Simulation summary

Ge5S2Se2Te [Cm] | HSE06 | computed largest spacing between adjacent energy levels near the Fermi level 0.407 eV | computed HOMO-LUMO energy gap ΔEHL 0.407 eV
(001) Ga2PtHf2 surface [C2/m], 8.6 Å film | optB88-vdW | work function Φ 3.88 eV
AgAu2Pd9 [P4/mmm] | N12 | N(E) within ~0.4 eV of EF 1.239 states/eV per atom
Pt3VS4Se4, 2D sheet | BLYP | maximum local spin moment 1.135 μ_B
Zr3Pt4Si4 [C2/m], Bi substituting for Si (next to 6 Pt and 3 Zr), 1 in 12 | PBEsol (remark: doubtful: it relaxed to a cell whose proportions differ from the given one's by over 8%) | substitution energy E_sub 3.14 eV
MgPd3P [P21/m], (010) surface, 3.9 Å film | HSE12s (remark: doubtful: it includes the strain energy of another functional's geometry) | surface energy σ 0.93 J/m2
Sn7Co2La3 [P2/m], neutral vacancy on the tin sublattice (V(Sn)) (site 1 of 4), 24-atom cell | HSE06 | N(E) within ~0.4 eV of EF 0.458 states/eV per atom
(11-20) Zn2Au2YSr surface [P-3m1], 6.8 Å film | vdW-DF2 (remark: doubtful) | N(E) within ~0.2 eV of EF 0.864 states/eV per atom
(100) Zn4BeS5 surface [I-4m2], 5.6 Å film | HSE06 | EA 3.57 eV
(001) Al2PtBa surface [Cmcm], 14.6 Å film | HSE06 | work function Φ 3.34 eV
NaBC [P63/mmc] | SOGGA11-X | computed largest spacing between adjacent energy levels near the Fermi level 3.384 eV | computed HOMO-LUMO energy gap ΔEHL 3.384 eV
(101) AuTa surface [P4/mmm], 11.8 Å film | LDA | work function Φ 4.97 eV